When a film with its surfaces parallel to the (100) planes of TiPt5 (thickness ≈ 10 Å) is calculated with DFT (r2SCAN), the work function φ is 5.17 eV.
We ran hybrid DFT (HSE06) on a film with its surfaces parallel to the (11-20) planes of Pt2NiAg (ca. 8 Å thick, outermost silver exchanged for zinc) (remark: doubtful) and found that its work function φ is 4.43 eV.
When a (110)-oriented CoCu2Al4 surface (space group C2/m, #12) (d_slab = 7.9 Å) is calculated with HISS, the work function φ is 4.38 eV.
We ran DFT (LDA) on a (001)-oriented Ca2Pd6Ga surface (space group C2/m, #12) (d_slab = 11.7 Å) and found that its work function φ is 5.26 eV.
When a (001)-oriented In3Te surface (space group Pnma, #62) (d_slab = 6.5 Å) is calculated with hybrid DFT (HSE06), the work function φ is 3.96 eV.
We ran SOGGA on the (11-20) surface of Ti2GaC (space group R3m) (9.1 Å film) and found that its work function φ is 2.94 eV.
We ran hybrid DFT (HSE06) on a (11-20)-oriented ordered W0.75Mo0.25C surface (space group P-6m2, #187) (d_slab = 7.2 Å) and found that its work function φ is 4.56 eV.
We ran DFT-PBEsol on a (11-20)-oriented SrCaPtAl surface (space group R3m, #160) (d_slab = 10.8 Å) and found that its work function φ is 3.12 eV.